Within HISS, O_i near the a-HfO$_2$/1L-WS$_2$ interface (site in a-HfO$_2$ at 3.7 Å from interface no. 2, coordinated by 2 Hf in the 0 state and by 4 Hf in the -2 state) (remark: one site in one model; a metastable level in HSE06; includes a wider rearrangement of the stack; its depth differs with its charge; the same calculation in HSE06 missed its lab check) is found to have a thermodynamic charge transition level ε(-1/-2) relative to the valence band maximum of monolayer WS$_2$ of 0.16 eV.